First-principles data

ωB97X-D3(BJ) predicts that the transition state for the gas-phase ligand-exchange reaction YCl₃ + SiH₂I₂ → YCl₂I + SiH₂ClI (singlet pathway) has a Y-Cl distance (breaking bond) of 2.59 Å, a Y-Cl Mayer bond order (breaking bond) of 0.55, a Si-I distance (breaking bond) of 2.79 Å, a Si-I Mayer bond order (breaking bond) of 0.61, a Y-I distance (forming bond) of 2.88 Å and a Y-I Mayer bond order (forming bond) of 0.64.